Simulation summary

Crystal, Case, Theory, Remark, "Common logarithm of the fraction of sites occupied by the intact molecule at equilibrium at 250 °C, disregarding reactions"
clean Ru(0001), "(tert-butylimido)tris(dimethylamido)tantalum adsorbed, 1.01 nm² slab cell, gas phase at 10 Pa", transition-state theory on optB88-vdW//r2SCAN+rVV10, not checked against measurements; crowded by its periodic images, 0.0
amorphous SiO2 with 4.1 OH per nm², "bis(ethylbenzene)molybdenum adsorbed on a full inhibitor layer of butylphosphonic acid (bound by BuPO3H2 + OH* → PC4H10O3* + H2O; 3.4 per nm²), less one molecule per cell,, 1.45 nm² cell, gas at 10 Pa", transition-state theory on optB88-vdW//r2SCAN+rVV10, not checked against measurements; a better pose may have been missed; one patch of a glass that a learned potential made; the slab has a lower form; with estimated vibrations, -2.7
amorphous HfO2 with 6.7 OH per nm², "HfI4 adsorbed on a full inhibitor layer of (dimethylamino)trimethylsilane (bound by SiMe3(NMe2) + H* → SiC3H9* + C2H7N; 2.5 per nm²), 1.19 nm² cell, gas at 10 Pa", transition-state theory on ωB97M-V//r2SCAN+rVV10, not checked against measurements; one patch of a glass that a learned potential made; with estimated vibrations, -0.8
non-crystalline Si3N4 with 4.3 surface NH2 and 4.3 surface NH per square nanometer, "tricarbonyl(trimethylenemethane)ruthenium adsorbed on a full inhibitor layer of dichlorodimethylsilane (bound by SiMe2Cl2 + H* → SiC2H6Cl* + HCl; 2.6 per nm²), 1.16 nm² slab cell, gas phase at 10 Pa", transition-state theory on ωB97M-V//r2SCAN+rVV10, not checked against measurements; one patch of a glass that a learned potential made; the slab has a lower form; with estimated vibrations, -8.6